First-principles data

r²SCAN run on corundum-type In2O3 finished: magnetic moment = 0.0 μB/atom
r²SCAN run on rhombohedral Bi6VO12 (space group R-3) finished: magnetic moment = 0.0 μB/atom
DFT-LDA run on tetragonal YNi4As2 (space group P4_2/mnm) finished: magnetic moment = 0.0 μB/atom
r²SCAN run on cubic Co2GaPb (space group Fm-3m) finished: magnetic moment = 0.4 μB/atom
r²SCAN run on hexagonal Zr5CuSn3 (space group P6_3/mcm) finished: magnetic moment = 0.0 μB/atom
r²SCAN run on tetragonal In4SbTe3 (space group I4/mmm) finished: magnetic moment = 0.0 μB/atom
r²SCAN+U run on double perovskite Ba2MnMoO6 (space group Fm-3m) finished: magnetic moment = 0.0 μB/atom
r²SCAN run on Y15Bi16NiO48 (space group P1) finished: magnetic moment = 0.0 μB/atom
r²SCAN+U run on orthorhombic CrW12Mo11O48 (space group Cmmm) finished: magnetic moment = 0.7 μB/atom
r²SCAN run on Y3InTe6 (space group Pnnm) finished: magnetic moment = 0.0 μB/atom
r²SCAN+rVV10 run on Hg2CdS3 (space group Cmc21) finished: magnetic moment = 0.0 μB/atom
r²SCAN run on luzonite-type InGa3N4 finished: magnetic moment = 0.0 μB/atom